DFT results

triclinic Na₂BSO₄F₃ (#2), N_O (site 2 of 4), 12.5% N by DFT (LDA) => total magnetization of the cell 1 μ_B, max. atomic spin moment ms 0.510 μ_B
orthorhombic ScY₃O₆ (#36), neutral Vac_Sc, 40-atom cell by DFT (r2SCAN) => total magnetization of the cell 3 μ_B, max. atomic spin moment ms 0.766 μ_B
triclinic Al₅In₂P₃As₄ (#1), neutral Vac_In (next to 1 As and 3 P), 42-atom cell by DFT (PBEsol) => total magnetization of the cell 0.972 μ_B, max. atomic spin moment ms 0.284 μ_B
tetragonal perovskite HfSrO₃, Rh_Hf, 1 in 6 by DFT (PBEsol) => total magnetization of the cell 1 μ_B, max. atomic spin moment ms 0.482 μ_B